When tetragonal Cu4NiCd (P4/mmm) (in the unit cell of Pt4NiCd) is calculated with HSE06, the density of electronic states g(E) within roughly 0.2 eV on either side of the Fermi level is 0.301 states/eV per atom. When hexagonal HfCuIn (P-62m) (under biaxial strain of +1.5% in the (0001) plane) is calculated with r2SCAN-L, the density of electronic states g(E) within roughly 0.2 eV on either side of the Fermi level is 0.417 states/eV per atom, the E_strained − E_unstrained is 3.967 meV per atom and the avg. in-plane stress (+ = tension) is 2.300 GPa. We ran r2SCAN on tetragonal Pb4CdS4Te (I4/m) (+0.5% uniaxial strain parallel to [100]) and found that its E_strained − E_unstrained is 0.121 meV per atom and its uniaxial stress (tension positive) is 0.342 GPa. We ran PBEsol on Li (Im-3m) and found that its elastic stiffness c44 is 10.69 GPa and its Poisson's ratio (Voigt–Reuss–Hill average) is 0.360. Experiment gives it a C44 of 8.8 GPa (A2, single crystal, 298 K, adiabatic) and a Poisson's ratio of 0.36 (bcc).